Calculated properties

Task: estimate the PBE+U result for Co$_4$SrBaO$_8$ (Imm2, No. 44).
Answer: calculated gap between filled and empty bands at the mesh's k-points, which can be wider than the band gap (0 if under 0.1 eV) 1.26 eV

Task: estimate the PBE+U result for Mn$_2$Na$_3$O$_4$ (Fddd, No. 70).
Answer: calculated gap between filled and empty bands at the mesh's k-points, which can be wider than the band gap (0 if under 0.1 eV) 0.00 eV

Task: estimate the r2SCAN meta-GGA result for Li3Fe2Si2O8 (Pc).
Answer: calculated gap between filled and empty bands at the mesh's k-points, which can be wider than the band gap (0 if under 0.1 eV) 0.00 eV

Q: What does PBE+U give for Mn$_3$WBa$_4$O$_{12}$ (Im-3m, No. 229)?
A: The calculated gap between filled and empty bands at the mesh's k-points, which can be wider than the band gap (0 if under 0.1 eV) is 0.00 eV.

Q: What does PBE+U give for FeNiAu$_2$F$_7$ (Imma, No. 74)?
A: The calculated gap between filled and empty bands at the mesh's k-points, which can be wider than the band gap (0 if under 0.1 eV) is 0.37 eV.

Q: What does r2SCAN meta-GGA give for OsMnSr$_2$O$_6$ (I4/m, No. 87)?
A: The calculated gap between filled and empty bands at the mesh's k-points, which can be wider than the band gap (0 if under 0.1 eV) is 0.00 eV.

Task: estimate the DFT (PBE) result for Ta4Co2B (Fd-3m).
Answer: calculated gap between filled and empty bands at the mesh's k-points, which can be wider than the band gap (0 if under 0.1 eV) 0.00 eV

Q: What does r2SCAN meta-GGA give for CsIn2FeF10 (Pmma)?
A: The calculated gap between filled and empty bands at the mesh's k-points, which can be wider than the band gap (0 if under 0.1 eV) is 2.69 eV.

Task: estimate the PBE+U result for Co$_2$Bi$_2$K$_2$O$_7$ (C2/m, No. 12).
Answer: calculated gap between filled and empty bands at the mesh's k-points, which can be wider than the band gap (0 if under 0.1 eV) 1.29 eV

Q: What does DFT (PBE) give for Pd$_4$Mn$_8$B (Fd-3m, No. 227)?
A: The calculated gap between filled and empty bands at the mesh's k-points, which can be wider than the band gap (0 if under 0.1 eV) is 0.00 eV.

Task: estimate the DFT (PBE) result for Ni$_8$LaDyB$_2$ (P6/mmm, No. 191) (remark: 4f levels left out).
Answer: calculated gap between filled and empty bands at the mesh's k-points, which can be wider than the band gap (0 if under 0.1 eV) 0.00 eV

Q: What does r2SCAN meta-GGA give for Fe$_3$Pb$_2$O$_5$ (P2/m, No. 10)?
A: The calculated gap between filled and empty bands at the mesh's k-points, which can be wider than the band gap (0 if under 0.1 eV) is 1.42 eV.

Task: estimate the r2SCAN meta-GGA result for Co$_4$SiO$_7$ (P6$_3$, No. 173).
Answer: calculated gap between filled and empty bands at the mesh's k-points, which can be wider than the band gap (0 if under 0.1 eV) 0.00 eV

Q: What does r2SCAN meta-GGA give for MnCuNaF$_6$ (P4$_2$nm, No. 102)?
A: The calculated gap between filled and empty bands at the mesh's k-points, which can be wider than the band gap (0 if under 0.1 eV) is 0.49 eV.

Q: What does PBE+U give for WGdBC (Pnma, No. 62)?
A: The calculated gap between filled and empty bands at the mesh's k-points, which can be wider than the band gap (0 if under 0.1 eV) is 0.00 eV.

Q: What does PBE+U give for Mn$_4$HoSrO$_7$ (Cmc2$_1$, No. 36) (remark: 4f levels left out)?
A: The calculated gap between filled and empty bands at the mesh's k-points, which can be wider than the band gap (0 if under 0.1 eV) is 0.00 eV.

Task: estimate the DFT (PBE) result for Ni$_2$TbSb$_2$ (P4/nmm, No. 129) (remark: 4f levels left out).
Answer: calculated gap between filled and empty bands at the mesh's k-points, which can be wider than the band gap (0 if under 0.1 eV) 0.00 eV

Task: estimate the PBE+U result for V$_2$ZrCaO$_8$ (I-4m2, No. 119).
Answer: calculated gap between filled and empty bands at the mesh's k-points, which can be wider than the band gap (0 if under 0.1 eV) 2.55 eV

Task: estimate the PBE+U result for PtMn$_2$O$_6$ (P4$_2$/mnm, No. 136).
Answer: calculated gap between filled and empty bands at the mesh's k-points, which can be wider than the band gap (0 if under 0.1 eV) 0.00 eV

Q: What does PBE+U give for Ga$_3$Co$_2$Gd (Cmcm, No. 63)?
A: The calculated gap between filled and empty bands at the mesh's k-points, which can be wider than the band gap (0 if under 0.1 eV) is 0.00 eV.

Task: estimate the r2SCAN meta-GGA result for V$_5$Na$_3$O$_{14}$ (P31m, No. 157).
Answer: calculated gap between filled and empty bands at the mesh's k-points, which can be wider than the band gap (0 if under 0.1 eV) 2.34 eV

Task: estimate the PBE+U result for ReFeO$_4$ (C2/m, No. 12).
Answer: calculated gap between filled and empty bands at the mesh's k-points, which can be wider than the band gap (0 if under 0.1 eV) 0.00 eV

Task: estimate the r2SCAN meta-GGA result for Ca2InCoO5 (Cc).
Answer: calculated gap between filled and empty bands at the mesh's k-points, which can be wider than the band gap (0 if under 0.1 eV) 0.66 eV

Q: What does r2SCAN meta-GGA give for V$_2$InNaO$_6$ (C2/c, No. 15)?
A: The calculated gap between filled and empty bands at the mesh's k-points, which can be wider than the band gap (0 if under 0.1 eV) is 1.55 eV.